First-principles data

Crystal & Case & Method & Remark & ¹⁷O quadrupole coupling C_Q (eQV_zz/h) [MHz] & EFG tensor asymmetry \\
\hline
amorphous InGaZnO4 & O atom (bonded to 1 Ga and 3 Zn; 3.22 Å from the defect) at an O vacancy holding two H (charge +2; as one H on metal and a hydroxyl; the missing O was bonded to 2 In, 1 Ga and 1 Zn; nearest metals In at 2.0 Å, Zn at 2.1 Å, Ga at 2.3 Å, In at 2.8 Å and Zn at 3.2 Å) & r²SCAN & such values missed their lab check; a learned potential made the glass & 4.69 & 0.55 \\